Computed values

[r2SCAN] interstitial C at the asymmetric 35.4° grain boundary (1 -4 1)/(-11 -4 5) (Σ27) in fcc Rh, site ranked 1 of 129 from the most stable by a learned potential, 1.09 solute atoms per nm² (remark: not checked against measurements): segregation energy relative to the most stable bulk Rh site (negative = bound) = -1.20 eV